| Compound | System | Functional | Remark | Thermodynamic transition level ε(+6/+5) relative to the valence band maximum of amorphous InGaZnO₄ [eV] |
|---|---|---|---|---|
| nitrogen substituting for oxygen near the interface of amorphous SiO₂ on amorphous InGaZnO₄ | in the amorphous InGaZnO₄, 1.3 Å away from interface 1 | r2SCAN | one site in one model; one charge is only metastable; includes a wider rearrangement of the stack; a lower state of another sort isn't counted; an unsure charge correction; its depth differs with its charge; the same calculation in HSE06 missed its lab check | -1.81 |